Calculated properties

Al6Ca5O14 (space group Cmc21) by r²SCAN => density 3.06 g/cc, energy relative to competing phases 0 meV atom⁻¹, cohesive energy E_c 6.18 eV per atom [experiment: density 3067 kg/m³ (X-ray density)]
SiSe2 (space group I-42d) by r²SCAN => density 3.89 g/cc, energy relative to competing phases 17 meV atom⁻¹, cohesive energy E_c 3.75 eV per atom [experiment: SiSe2 (Ibam): density 3.65 g/cm³; SiSe2 (phase not stated): cohesive energy 3.61 eV per atom (heats of formation)]